Calculated properties

O-deficient site (V_O) with added N close to the a-SiO<sub>2</sub>/a-InGaZnO<sub>4</sub> interface, within non-crystalline InGaZnO<sub>4</sub>, 3.1 Å from interface no. 2 | HSE (remark: one site in one model; the defect moves or rebonds away from this site; its depth differs with its charge; this method missed its lab check) | 14N isotropic hyperfine interaction at the main spin-bearing atom, charge state +4: 46.9 MHz
substitutional N on an O site with added F near the amorphous HfO<sub>2</sub>/amorphous In<sub>2</sub>O<sub>3</sub> interface, within non-crystalline In<sub>2</sub>O<sub>3</sub>, 5.5 Å from interface no. 1 | HSE (remark: one site in one model; this method missed its lab check) | 14N isotropic hyperfine interaction at the main spin-bearing atom, charge state +3: 50.0 MHz
near-interface O interstitial at Al<sub>2</sub>SiO<sub>5</sub> on GaN(0001), 1.3 Å deep in amorphous Al<sub>2</sub>SiO<sub>5</sub>, from the N-face GaN(000-1) interface (no. 2), bonded to 2 Al and 1 Si (charge +2) or to 3 Al (charge -2) | HSE (remark: one site in one model; the defect moves or rebonds away from this site; this method missed its lab check) | 14N isotropic hyperfine interaction at the main spin-bearing atom, charge state +1: 12.8 MHz
N substituting for O near the a-HfO<sub>2</sub>/a-SiO<sub>2</sub> interface, within a-HfO<sub>2</sub>, 1.3 Å beyond interface 1, first shell of 3 Hf | HSE (remark: one site in one model; this method missed its lab check) | 14N isotropic hyperfine interaction at the main spin-bearing atom, charge state 0: 20.2 MHz
N_O centre near the interface of Al<sub>2</sub>O<sub>3</sub>-capped GaN(0001), z = 1.1 Å into the a-Al<sub>2</sub>O<sub>3</sub> from interface 1, GaN Ga face (0001) against amorphous Al<sub>2</sub>O<sub>3</sub>, coordinated by 2 Al and 1 Ga | HSE (remark: one site in one model; its depth differs with its charge; this method missed its lab check) | 14N isotropic hyperfine interaction at the main spin-bearing atom, charge state +2: 36.3 MHz
Al-vacancy defect near the interface between Al<sub>2</sub>O<sub>3</sub> and Al<sub>0.25</sub>Ga<sub>0.75</sub>N(0001), 6.0 Å deep in Al<sub>0.25</sub>Ga<sub>0.75</sub>N from interface 1, the Ga-polar (0001) face of Al<sub>0.25</sub>Ga<sub>0.75</sub>N in contact with Al<sub>2</sub>O<sub>3</sub>, 4-fold N coordinated | HSE (remark: one site in one model; the defect moves or rebonds away from this site; this method missed its lab check) | 14N isotropic hyperfine interaction at the main spin-bearing atom, charge state +2: 54.8 MHz
N dangling bond (backed by three Ga) near the interface of Si<sub>3</sub>N<sub>4</sub> on GaN(1-100), depth in GaN = 1.1 Å, relative to interface 2 | HSE (remark: one site in one model; this method missed its lab check) | 14N isotropic hyperfine interaction at the main spin-bearing atom, charge state 0: 35.5 MHz
V_Ga near the interface of SiO<sub>2</sub> on the polar faces of Al<sub>0.25</sub>Ga<sub>0.75</sub>N, 1.2-Å depth in Al<sub>0.25</sub>Ga<sub>0.75</sub>N relative to interface 2, (000-1) (N-polar) Al<sub>0.25</sub>Ga<sub>0.75</sub>N face adjoining SiO<sub>2</sub>, bonded to 4 N atoms | HSE (remark: one site in one model; this method missed its lab check) | 14N isotropic hyperfine interaction at the main spin-bearing atom, charge state +2: 22.8 MHz
N-decorated V_S near the interface between amorphous Al<sub>2</sub>O<sub>3</sub> and monolayer MoS<sub>2</sub>, located in the single layer of MoS<sub>2</sub>, 1.5 Å off interface #1 | HSE06+D3(BJ) (remark: one site in one model; this method missed its lab check) | 14N isotropic hyperfine interaction at the main spin-bearing atom, charge state 0: 35.6 MHz
Al vacancy near the interface of Si<sub>3</sub>N<sub>4</sub> on the polar faces of Al<sub>0.25</sub>Ga<sub>0.75</sub>N, 5.8 Å deep in Al<sub>0.25</sub>Ga<sub>0.75</sub>N, measured from interface 1 (metal-polar (0001) face of Al<sub>0.25</sub>Ga<sub>0.75</sub>N against Si<sub>3</sub>N<sub>4</sub>), 4 N neighbours | HSE (remark: one site in one model; this method missed its lab check) | 14N isotropic hyperfine interaction at the main spin-bearing atom, charge state -2: 33.9 MHz
O-deficient site (V_O) with added N close to the a-Al<sub>2</sub>O<sub>3</sub>/a-InGaZnO<sub>4</sub> interface, within non-crystalline InGaZnO<sub>4</sub>, 1.6 Å from interface no. 2 | HSE (remark: one site in one model; this method missed its lab check) | 14N isotropic hyperfine interaction at the main spin-bearing atom, charge state +4: 41.5 MHz